Compound & Symmetry & Method & Remark & Result & measured \\
\hline
MnNi$_{3}$S$_{4}$ & P$\bar{4}$3m, cubic & HSE06 & without LO-TO splitting & highest phonon wavenumber at q = 0 (without LO–TO splitting) 450 1/cm & - \\
Ba$_{3}$La$_{4}$S$_{9}$ & R3, rhombohedral & r2SCAN+D3(BJ)-ATM & - & computed minimum direct band gap 2.818 eV & - \\
AgGaSe2 & Pmn21 & r²SCAN & - & crystallographic density D$_{x}$ 5.517 g/cm³; mean nearest-neighbour distance 2.422 angstrom; lattice parameter a 4.090 angstrom; lattice parameter b 8.391 angstrom; lattice parameter c 5.886 angstrom; minimum distance from Ag to any other atom 2.607 angstrom & AgGaSe2 (chalcopyrite, I-42d): density 5.84 g/cm³ (X-ray) \\
Al$_{2}$Ga$_{3}$N$_{3}$O$_{3}$ & Pmm2, orthorhombic & r2SCAN50 & - & computed bandgap 7.33 eV & - \\